DFT results

yttrium indium copper oxide (Y2InCu3O6) (C2/m, monoclinic)
functional: DFT-HSE06
remark: doubtful: it includes the strain energy of another functional's geometry
ΔH_mix relative to YCuO2 (R-3m) and InCuO2 (R-3m): 21.55 meV atom⁻¹